DFT results

triclinic BiFO₂Pb (P1̄, #2); r2SCAN; net magnetic moment μ: 0.0 Bohr magnetons per atom
hexagonal B₂Zr₃ (P6₃/mmc, #194); r2SCAN; net magnetic moment μ: 0.0 Bohr magnetons per atom
cubic AgBiBr₆Rb₂ (Fm3̄m, #225); r2SCAN; net magnetic moment μ: 0.0 Bohr magnetons per atom
orthorhombic rubidium cyanate (RbOCN) (Pbcm, #57); r2SCAN+rVV10; net magnetic moment μ: 0.0 Bohr magnetons per atom
monoclinic CsI₄Lu (P2/c, #13); HSEsol; net magnetic moment μ: 0.0 Bohr magnetons per atom
orthorhombic FO₅RhV₂ (Pmn2₁, #31); r2SCAN (remark: the magnetic order is undecided); net magnetic moment μ: 0.2 Bohr magnetons per atom
monoclinic MnO₆ReSr₂ (P2₁/c, #14); r2SCAN; net magnetic moment μ: 0.4 Bohr magnetons per atom [experimental value: saturation moment per atom 0.28 μB (double perovskite, 4.2 K, at 5 T)]
orthorhombic B₂Ni₂Sr (Cmcm, #63); r2SCAN; net magnetic moment μ: 0.0 Bohr magnetons per atom
rhombohedral Cl₉CrMoTl₃ (R3m, #160); r2SCAN; net magnetic moment μ: 0.0 Bohr magnetons per atom
CaMnGa2Ge (P4/nmm); r2SCAN; net magnetic moment μ: 0.0 Bohr magnetons per atom
orthorhombic AuRb₃Si₄ (Pmmn, #59); r2SCAN+rVV10; net magnetic moment μ: 0.0 Bohr magnetons per atom
orthorhombic Al₃Zr₂ (Fdd2, #43); r2SCAN; net magnetic moment μ: 0.0 Bohr magnetons per atom
orthorhombic B₂IrNb₂ (Cmmm, #65); PBE; net magnetic moment μ: 0.0 Bohr magnetons per atom
trigonal CdClGaS₂ (P3m1, #156); vdW-DF-cx; net magnetic moment μ: 0.0 Bohr magnetons per atom
orthorhombic Bi₂MoO₆ (Cmce, #64); r2SCAN; net magnetic moment μ: 0.0 Bohr magnetons per atom
CsTl4F5 (I4/mmm); r2SCAN; net magnetic moment μ: 0.0 Bohr magnetons per atom
monoclinic Hf₇O₂₀Sn₃ (P2/c, #13); r2SCANh; net magnetic moment μ: 0.0 Bohr magnetons per atom
cubic Au₃Fe₄Pt₉ (Pm3̄m, #221); r2SCAN; net magnetic moment μ: 0.0 Bohr magnetons per atom
Cs2ZrBi2 (Ibam); PBE; net magnetic moment μ: 0.0 Bohr magnetons per atom
hexagonal cesium vanadium trichloride (CsVCl₃) (P6₃/mmc, #194); r2SCAN+U+rVV10; net magnetic moment μ: 0.0 Bohr magnetons per atom
trigonal KNa₅O₃ (P3m1, #156); r2SCAN+rVV10; net magnetic moment μ: 0.0 Bohr magnetons per atom
6R-tantalum disulfide; r2SCAN+rVV10 (remark: the magnetic order is undecided); net magnetic moment μ: 0.0 Bohr magnetons per atom
monoclinic CoF₄Li (Cc, #9); r2SCAN; net magnetic moment μ: 0.0 Bohr magnetons per atom
trigonal AlCs₂H₃ (P3̄m1, #164); HSEsol; net magnetic moment μ: 0.0 Bohr magnetons per atom
orthorhombic ordered Cs₀.₅Li₀.₅FeO₂ (Pma2, #28); r2SCAN; net magnetic moment μ: 0.0 Bohr magnetons per atom
LaMg2Ga2 (I4/mmm); r2SCAN; net magnetic moment μ: 0.0 Bohr magnetons per atom
cubic F₆NaRbSi (F4̄3m, #216); r2SCAN; net magnetic moment μ: 0.0 Bohr magnetons per atom
Rb2MgHgF6 (P4/mmm); r2SCAN; net magnetic moment μ: 0.0 Bohr magnetons per atom
cubic AlLuNi₂ (F4̄3m, #216); r2SCAN; net magnetic moment μ: 0.0 Bohr magnetons per atom
rhombohedral silver antimony sulfide (AgSbS₂) (R3, #146); r2SCAN+rVV10; net magnetic moment μ: 0.0 Bohr magnetons per atom
orthorhombic O₁₃U₅ (Pmmm, #47); r2SCAN+U; net magnetic moment μ: 0.0 Bohr magnetons per atom
D024 HfPd3 (P63/mmc); r2SCAN; net magnetic moment μ: 0.0 Bohr magnetons per atom